{"compound": "α-cristobalite SiO2(101) with 4.9 single silanols per nm²", "system": "surface O atom (bonded to Si, and to Mo of the adsorbate; 0.4 Å below the adsorbate-free surface's top heavy atom) beside the adsorbed product of the step O-H* + Mo(NtBu)2(NMe2)2 → O-Mo(NtBu)2(NMe2)* + HNMe2, coverage 0.61 per nm²", "method": "r2SCAN on r2SCAN+rVV10 geometries", "remark": "the product may have lower forms", "ground-state QTAIM charge of O [e]": -1.43, "Q_Bader of O (final state, incl. core-hole charge) [e]": -0.84}